DFT results

## PbZnHg2S4 [I-42m]
r²SCAN results
E$_{form}$: -0.45 eV per atom

## LiTi2Ir3 [P4/mmm]
vdW-DF3-opt2 results
E$_{form}$: -0.76 eV per atom

## rhombohedral Sc$_{2}$CaSnO$_{6}$ [R3]
LDA results
E$_{form}$: -3.29 eV per atom

## Ni3Cu2Ge [Cmmm]
LDA results
remark: doubtful: it includes the strain energy of another functional's geometry
E$_{form}$: -0.18 eV per atom

## tetragonal Sr$_{2}$CuInO$_{3}$Se [P4/nmm]
MACE-MPA-0 (machine-learned potential) results
E$_{form}$: -1.89 eV per atom

## rhombohedral Ti$_{2}$AuC [R3m]
rev-vdW-DF2 results
E$_{form}$: -0.69 eV per atom

## Ti4S5Te3 [P3m1]
r2SCAN+D3(BJ) results
E$_{form}$: -1.27 eV per atom

## monoclinic KTlPdCl$_{3}$Br [Pm]
r2SCAN+SOC results
E$_{form}$: -1.25 eV per atom